formula; symmetry; system; functional; average Hubbard interaction ⟨U⟩ by the linear-response (LR) method [eV]; mean linear-response V (metal–ligand) [eV]; d-orbital contribution to the valence band maximum from PBEsol+U+V [%]
spinel MnFe2O4; Fd-3m; element: Fe; PBEsol+U+V; 5.79; 0.88; 17
gamma-LiFeO₂; -; element: Fe; PBEsol+U+V; 6.00; 1.02; 16